First-principles data

## gaseous CH2FBr, name: bromofluoromethane
CCSD(T)//ωB97X-D3(BJ) results
remark: not checked against measurements
adiabatic electron affinity (AEA) with the anion as a loose complex of fragments: 0.67 eV
vertical detachment energy (VDE) of the anion as a loosely bound fragment complex: 3.59 eV

## gaseous CH3SO2CH2
ωB97M-V//ωB97X-D3(BJ) results
remark: not checked against measurements
adiabatic electron affinity Eea: 2.16 eV